Computed values

Crystal	Space group	Case	Method	Lowest zone-center optical phonon frequency (negative if imaginary) [1/cm]
CClN	Pmmn, #59	at 1.5 GPa	DFT (LDA)	97.96
ZrAgSi	P-6m2, #187	-	DFT-PBEsol	105.0